compound  system  functional  remark  bond dissociation energy at 0 K [eV]
gas-phase dissociation AlHMe → AlH + CH3  -  PBE0-D3(BJ)//ωB97X-D3(BJ)  not checked against measurements  2.07
gas-phase dissociation Rh(iPr-amd) → Rh + iPr-amd  iPr-amd: N,N'-diisopropylacetamidinato  PBE0-D3(BJ)//ωB97X-D3(BJ)  not checked against measurements; a ground state's spin is unsure; an atom's spin-orbit lowering may be too small  2.89
splitting of AsBr(g) into atomic arsenic and atomic bromine  -  B2GP-PLYP-D3(BJ)//ωB97X-D3(BJ)  not checked against measurements  2.59
gas-phase dissociation InMe2(SiH3) → InMe(SiH3) + CH3  -  ωB97M-V//ωB97X-D3(BJ)  not checked against measurements  2.70
splitting of NiS(g) into atomic nickel and atomic sulfur  -  ωB97M-V//ωB97X-D3(BJ)  not checked against measurements  3.33
removal of one hydrogen atom from an isolated CH4 molecule to leave CH3  -  r²SCAN-D4//ωB97X-D3(BJ)  not checked against measurements  4.25
the gas-phase dissociation FeCl(CO)4 → Fe(CO)4 + Cl  -  B2GP-PLYP-D3(BJ)//ωB97X-D3(BJ)  not checked against measurements; a ground state's spin is unsure; spin-contaminated  3.14
removal of one chlorine atom from an isolated IrO2Cl2 molecule to leave IrO2Cl  -  CCSD(T)//ωB97X-D3(BJ)  not checked against measurements; some of this molecule's thresholds have a large triples correction  1.11
gas-phase dissociation Si(NMe2)3(OiPr) → Si(NMe2)3 + OiPr  -  ωB97M-V//ωB97X-D3(BJ)  not checked against measurements  5.35
the gas-phase dissociation IrMeF3 → IrMeF2 + F  -  CCSD(T)//ωB97X-D3(BJ)  not checked against measurements; a ground state's spin is unsure  2.64
removal of one chlorine atom from an isolated GaFCl molecule to leave GaF  -  ωB97M-V//ωB97X-D3(BJ)  not checked against measurements  1.79
gas-phase dissociation BMe2F → BMeF + CH3  -  B2GP-PLYP-D3(BJ)//ωB97X-D3(BJ)  not checked against measurements  4.43
removal of one bromine atom from an isolated CHBr2 molecule to leave CHBr  -  B2GP-PLYP-D3(BJ)//ωB97X-D3(BJ)  not checked against measurements; a ground state's spin is unsure  3.04
removal of one fluorine atom from an isolated WF2Cl2 molecule to leave WFCl2  -  PBE0-D3(BJ)//ωB97X-D3(BJ)  not checked against measurements  4.92
gas-phase dissociation Ga(MeCp) → Ga + MeCp  -  CCSD(T)//ωB97X-D3(BJ)  not checked against measurements  3.58
the gas-phase dissociation PH2(SMe) → PH2 + SMe  -  CCSD(T)//ωB97X-D3(BJ)  not checked against measurements  2.68
vapor-phase RuH2(CO)2 splitting into neutral RuH2(CO) and CO fragments  -  PBE0-D3(BJ)//ωB97X-D3(BJ)  not checked against measurements  1.82
removal of one hydrogen atom from an isolated CHF2Cl molecule to leave CF2Cl  -  CCSD(T)//ωB97X-D3(BJ)  not checked against measurements  4.33
removal of one chlorine atom from an isolated RuCl(OH) molecule to leave Ru(OH)  -  PBE0-D3(BJ)//ωB97X-D3(BJ)  not checked against measurements  4.24
the gas-phase dissociation AsOI → AsI + O  -  PBE0-D3(BJ)//ωB97X-D3(BJ)  not checked against measurements  4.80
gas-phase dissociation AlEt3 → AlEt2 + C2H5  -  ωB97M-V//ωB97X-D3(BJ)  not checked against measurements  3.36
gas-phase dissociation GaH(OiPr) → GaH + OiPr  -  r²SCAN-D4//ωB97X-D3(BJ)  not checked against measurements  2.49
the gas-phase dissociation MoF5(NCO) → MoF5 + NCO  -  ωB97M-V//ωB97X-D3(BJ)  not checked against measurements  2.18
the gas-phase dissociation HCN → CN + H  parent molecule: hydrogen cyanide  PBE0-D3(BJ)//ωB97X-D3(BJ)  not checked against measurements  5.42
removal of one chlorine atom from an isolated SO2Cl2 molecule to leave SO2Cl  -  r²SCAN-D4//ωB97X-D3(BJ)  not checked against measurements  2.49
gas-phase dissociation Mo(iPrCp) → Mo + iPrCp  -  B2GP-PLYP-D3(BJ)//ωB97X-D3(BJ)  not checked against measurements  2.44
symmetric cleavage of the isolated [InBr3]2 dimer into two neutral InBr3 units  -  r²SCAN-D4//ωB97X-D3(BJ)  not checked against measurements  1.17
gas-phase dissociation Ru(allyl)Br → RuBr + allyl  -  PBE0-D3(BJ)//ωB97X-D3(BJ)  not checked against measurements  3.04
the gas-phase dissociation BH2(OH2) → BH(OH2) + H  -  ωB97M-V//ωB97X-D3(BJ)  not checked against measurements; a structure keeps a stray imaginary mode; the neutral has a lower form  3.69
gas-phase dissociation TiF3(NMe2) → TiF2(NMe2) + F  -  B2GP-PLYP-D3(BJ)//ωB97X-D3(BJ)  not checked against measurements  5.90
vapor-phase MoBr2(CO)2 splitting into neutral MoBr2(CO) and CO fragments  -  CCSD(T)//ωB97X-D3(BJ)  not checked against measurements  1.71
removal of one fluorine atom from an isolated HfF4(OH2) molecule to leave HfF3(OH2)  -  r²SCAN-D4//ωB97X-D3(BJ)  not checked against measurements  6.95